With r2SCAN, we obtain for P42/nmc tetragonal ZrO2 containing 6.25% titanium on the metal sites (epitaxial constraint: polar phase (111), biaxial strain 0%, orientation of lowest energy for this phase, 1 SQS, Zr30Ti2O64) (remark: the same calculation in r2SCAN+rVV10 missed its lab check; the tetragonal cell is distorted, and is tetragonal only on average) a mean static k value at fixed strain of 60.0, a clamped out-of-plane static dielectric constant, with the fourfold axis tilted about 55° from the normal of 40.7, a lowest principal low-frequency permittivity at constant strain, electronic plus ionic of 18.6, an intermediate principal value of the clamped static dielectric tensor of 48.9 and a largest principal low-frequency dielectric constant, clamped (fixed strain) of 112.6.
Calculations on monoclinic (P21/c) Hf0.5Zr0.5O2 with Al on 12.5% and Ti on 6.25% of cation sites and compensating vacancies on 3.12% of O sites (zero external stress, random alloy modelled by one Hf13Zr13Al4Ti2O62 SQS) with PBEsol yield a mean static k value at fixed strain of 19.2, a lowest principal low-frequency permittivity at constant strain, electronic plus ionic of 16.7, an intermediate principal value of the clamped static dielectric tensor of 19.7 and a largest principal low-frequency dielectric constant, clamped (fixed strain) of 21.3.
With HSE06, we obtain for tetragonal (P42/nmc) ZrO2 with Ti on 12.5% of the cation sites (stress-free, one quasi-random Zr28Ti4O64 cell) (remark: the same calculation in r2SCAN+rVV10 missed its lab check; the tetragonal cell is distorted, and is tetragonal only on average) a mean static k value at fixed strain of 52.4, a lowest principal low-frequency permittivity at constant strain, electronic plus ionic of 19.6, an intermediate principal value of the clamped static dielectric tensor of 63.7 and a largest principal low-frequency dielectric constant, clamped (fixed strain) of 74.0.
With r2SCAN+rVV10, we obtain for o-ZrO2 (Pca21) with 6.25 cation % La filled layer by layer into adjacent cation planes stacked along [001] and compensating vacancies at 1.56% of the O positions (no external stress, supercell composition Zr30La2O63) a mean static k value at fixed strain of 26.4, a clamped static relative permittivity along a (long axis) of 23.3, a static relative permittivity εr along the b axis at constant strain of 27.1 and a clamped static relative permittivity along the polar axis c of 28.7.
With LDA, we obtain for polar o-Hf0.5Zr0.5O2 with 6.25% of the cations replaced by Gd and 1.56% of the O sites left vacant as compensation ((111) film, +3% biaxial strain, one Hf15Zr15Gd2O63 SQS) (remark: not checked against measurements) a mean static k value at fixed strain of 29.3, an ε⊥ (static, normal to the film plane, fixed strain) of 28.1, an average high-frequency dielectric constant ε∞ of 5.24, a clamped static relative permittivity along a (long axis) of 22.3, a static relative permittivity εr along the b axis at constant strain of 30.3 and a clamped static relative permittivity along the polar axis c of 35.4.
With r2SCAN, we obtain for monoclinic (P21/c) Hf0.25Zr0.75O2 with Sc on 6.25% of the cation sites and compensating vacancies on 1.56% of the O sites (stress-free, one quasi-random Zr23Hf7Sc2O63 cell) a mean static k value at fixed strain of 19.2, a lowest principal low-frequency permittivity at constant strain, electronic plus ionic of 16.1, an intermediate principal value of the clamped static dielectric tensor of 20.0 and a largest principal low-frequency dielectric constant, clamped (fixed strain) of 21.5.
Calculations on (Si, Ti) co-doped monoclinic ZrO2 (P21/c) with 6.25% Si and 6.25% Ti on the cation sites (zero external stress, random alloy modelled by one Zr28Si2Ti2O64 SQS) with PBEsol (remark: the monoclinic phase is strongly distorted) yield a mean static k value at fixed strain of 21.4, a lowest principal low-frequency permittivity at constant strain, electronic plus ionic of 18.0, an intermediate principal value of the clamped static dielectric tensor of 21.9 and a largest principal low-frequency dielectric constant, clamped (fixed strain) of 24.1.
With r2SCAN+rVV10 with PBEsol's Born charges and ε∞, we obtain for rutile-structured TiO2 with Al-for-Ti and Cl-for-O substitutions (1 and 1, respectively, per 8-f.u. supercell) (lowest-energy configuration found, relaxed at zero stress, space group Cm, ideal rutile axes a ≤ b, single domain, clamped, 0 K) (remark: this method missed its lab check; the cell is polar, so this may be a frozen ferroelectric's response; undoped rutile TiO2 comes out much too soft) an average static dielectric constant of 63.3, a static κ along the a axis of 54.7, a zero-frequency dielectric constant for E ∥ b of 54.7 and a static εr along c of 80.4.
Calculations on polar orthorhombic (Pca21) ZrO2 with Y on 6.25% of the cation sites and compensating vacancies on 1.56% of the O sites ((001) film at +1% biaxial strain, one quasi-random Zr30Y2O63 cell) with PBEsol (remark: not checked against measurements) yield a mean static k value at fixed strain of 27.6, an ε⊥ (static, normal to the film plane, fixed strain) of 29.5, an average high-frequency dielectric constant ε∞ of 5.41, a clamped static relative permittivity along a (long axis) of 23.1, a static relative permittivity εr along the b axis at constant strain of 30.1 and a clamped static relative permittivity along the polar axis c of 29.5.
With PBEsol, we obtain for polar o-HfO2 with 18.8% of the cations replaced by Nd and 4.69% of the O sites left vacant as compensation (zero external stress, random alloy modelled by one Hf26Nd6O61 SQS) (remark: the polar phase is strongly distorted) a mean static k value at fixed strain of 24.5, a clamped static relative permittivity along a (long axis) of 22.8, a static relative permittivity εr along the b axis at constant strain of 25.3 and a clamped static relative permittivity along the polar axis c of 25.3.
With LDA, we obtain for P42/nmc tetragonal ZrO2, Er on 6.25% of cation sites, compensating O vacancies on 1.56% of O sites (epitaxial constraint: polar phase (001), biaxial strain +2%, orientation of lowest energy for this phase, 1 SQS, Zr30Er2O63) (remark: the same calculation in r2SCAN+rVV10 missed its lab check; the tetragonal cell is distorted, and is tetragonal only on average) a mean static k value at fixed strain of 41.5, a static εzz at fixed strain, z along the film normal and the fourfold axis normal to z of 36.7, a lowest principal low-frequency permittivity at constant strain, electronic plus ionic of 19.5, an intermediate principal value of the clamped static dielectric tensor of 31.9 and a largest principal low-frequency dielectric constant, clamped (fixed strain) of 73.0.
With r2SCAN, we obtain for polar orthorhombic (Pca21) ZrO2 with Lu on 12.5% of the cation sites and compensating vacancies on 3.12% of the O sites (stress-free, one quasi-random Zr28Lu4O62 cell) a mean static k value at fixed strain of 29.0, a clamped static relative permittivity along a (long axis) of 22.5, a static relative permittivity εr along the b axis at constant strain of 27.4 and a clamped static relative permittivity along the polar axis c of 37.2.
With r2SCAN, we obtain for polar orthorhombic (Pca21) HfO2 with Gd on 12.5% of the cation sites and Ta on 12.5% of the cation sites (stress-free, one quasi-random Hf24Gd4Ta4O64 cell) a mean static k value at fixed strain of 24.1, a clamped static relative permittivity along a (long axis) of 20.8, a static relative permittivity εr along the b axis at constant strain of 26.7 and a clamped static relative permittivity along the polar axis c of 24.9.
With r2SCAN+rVV10, we obtain for polar o-HfO2 with 6.25% of the cations replaced by Ca and 3.12% of the O sites left vacant as compensation ((001) film, -2% biaxial strain, one Hf30Ca2O62 SQS) (remark: not checked against measurements) a mean static k value at fixed strain of 19.5, an ε⊥ (static, normal to the film plane, fixed strain) of 21.5, an average high-frequency dielectric constant ε∞ of 4.63, a clamped static relative permittivity along a (long axis) of 17.5, a static relative permittivity εr along the b axis at constant strain of 19.6 and a clamped static relative permittivity along the polar axis c of 21.5.
With LDA, we obtain for TiO2 in the rutile structure with Si occupying 1 of the Ti sites in 8 formula units ((110) film at +2% biaxial strain, space group P1, the ideal rutile cell's axes a ≤ b, single domain at 0 K and fixed strain) (remark: the same calculation in r2SCAN+rVV10 missed its lab check; a very soft mode makes the permittivity uncertain normal to the film; functionals disagree on how polar it is; for one orientation of the dopants; the cell is polar, so this may be a frozen ferroelectric's response; undoped rutile TiO2 comes out much too soft) an average static dielectric constant of 219, a zero-frequency dielectric constant for E ⊥ film plane of 199, a static κ along the a axis of 143, a zero-frequency dielectric constant for E ∥ b of 213 and a static εr along c of 302.
Calculations on La,Nb-codoped polar orthorhombic HfO2 (Pca2₁) with 6.25% La and 6.25% Nb on the cation sites (zero external stress, random alloy modelled by one Hf28La2Nb2O64 SQS) with PBEsol yield a mean static k value at fixed strain of 24.8, a clamped static relative permittivity along a (long axis) of 21.9, a static relative permittivity εr along the b axis at constant strain of 27.7 and a clamped static relative permittivity along the polar axis c of 25.0.
With r2SCAN+rVV10, we obtain for Al-substituted m-phase Hf0.5Zr0.5O2 (P21/c) with an Al cation fraction of 6.25% and a compensating O-vacancy fraction of 1.56% (epitaxial constraint: polar phase (111), biaxial strain +1%, orientation of lowest energy for this phase, 1 SQS, Hf15Zr15Al2O63) (remark: not checked against measurements; the monoclinic phase is strongly distorted; linear only in small fields) a mean static k value at fixed strain of 35.8, a clamped static ε⊥, with the long axis at approx. 55° and the twofold axis at approx. 55° to the film normal and the normal within its acute angle of 25.4, a lowest principal low-frequency permittivity at constant strain, electronic plus ionic of 18.1, an intermediate principal value of the clamped static dielectric tensor of 27.3 and a largest principal low-frequency dielectric constant, clamped (fixed strain) of 62.1.
Calculations on P42/nmc tetragonal ZrO2, Sc on 6.25% of cation sites, compensating O vacancies on 1.56% of O sites (epitaxial constraint: polar phase (111), biaxial strain 0%, orientation of lowest energy for this phase, 1 SQS, Zr30Sc2O63) with r2SCAN (remark: the same calculation in r2SCAN+rVV10 missed its lab check) yield a mean static k value at fixed strain of 50.5, a clamped out-of-plane static dielectric constant, with the fourfold axis tilted about 55° from the normal of 49.4, a lowest principal low-frequency permittivity at constant strain, electronic plus ionic of 19.2, an intermediate principal value of the clamped static dielectric tensor of 65.6 and a largest principal low-frequency dielectric constant, clamped (fixed strain) of 66.7.
Calculations on monoclinic (P21/c) ZrO2 with N on 6.25% of the anion sites and compensating vacancies on 3.12% of the O sites (stress-free, Zr32O58N4 cell) with r2SCAN+rVV10 yield a mean static k value at fixed strain of 19.6, a lowest principal low-frequency permittivity at constant strain, electronic plus ionic of 17.2, an intermediate principal value of the clamped static dielectric tensor of 20.4 and a largest principal low-frequency dielectric constant, clamped (fixed strain) of 21.3.
With PBEsol, we obtain for rutile TiO2 with 1 Ge for Ti in 8 formula units ((110) film at +2% biaxial strain, space group Cm, the ideal rutile cell's axes a ≤ b, single domain at 0 K and fixed strain) (remark: the same calculation in r2SCAN+rVV10 missed its lab check; a very soft mode makes the permittivity uncertain normal to the film; functionals disagree on whether it's polar; for one orientation of the dopants; the soft mode is very sensitive to the pseudopotentials; the cell is polar, so this may be a frozen ferroelectric's response; undoped rutile TiO2 comes out much too soft) an average static dielectric constant of 261, a zero-frequency dielectric constant for E ⊥ film plane of 291, a static κ along the a axis of 247, a zero-frequency dielectric constant for E ∥ b of 247 and a static εr along c of 290.
Calculations on monoclinic HfO2, space group P21/c, with Si substituted on 3.12% of the cation sublattice (zero external stress, random alloy modelled by one Hf31SiO64 SQS) with PBEsol yield a mean static k value at fixed strain of 18.5, a lowest principal low-frequency permittivity at constant strain, electronic plus ionic of 15.7, an intermediate principal value of the clamped static dielectric tensor of 18.8 and a largest principal low-frequency dielectric constant, clamped (fixed strain) of 21.1.
Calculations on Bi-substituted m-phase ZrO2 (P21/c) with a Bi cation fraction of 6.25% and a compensating O-vacancy fraction of 1.56% (zero external stress, random alloy modelled by one Zr30Bi2O63 SQS) with HSE06 yield a mean static k value at fixed strain of 20.3, a lowest principal low-frequency permittivity at constant strain, electronic plus ionic of 17.3, an intermediate principal value of the clamped static dielectric tensor of 21.2 and a largest principal low-frequency dielectric constant, clamped (fixed strain) of 22.3.
Calculations on polar orthorhombic (Pca21) Hf0.5Zr0.5O2 with Y on 3.12% of the cation sites, Sc on 3.12% of the cation sites and compensating vacancies on 1.56% of the O sites (stress-free, one quasi-random Hf15Zr15YScO63 cell) with HSE06 yield a mean static k value at fixed strain of 22.4, a clamped static relative permittivity along a (long axis) of 19.5, a static relative permittivity εr along the b axis at constant strain of 23.7 and a clamped static relative permittivity along the polar axis c of 24.1.
With r2SCAN+rVV10, we obtain for P42/nmc tetragonal HfO2, Co on 3.12% of cation sites, compensating O vacancies on 1.56% of O sites (zero external stress, random alloy modelled by one Hf31CoO63 SQS) (remark: this method missed its lab check; the cell is held, and may deform if free; linear only in small fields; functionals disagree widely) a mean static k value at fixed strain of 77.9, a lowest principal low-frequency permittivity at constant strain, electronic plus ionic of 18.7, an intermediate principal value of the clamped static dielectric tensor of 84.1 and a largest principal low-frequency dielectric constant, clamped (fixed strain) of 130.8.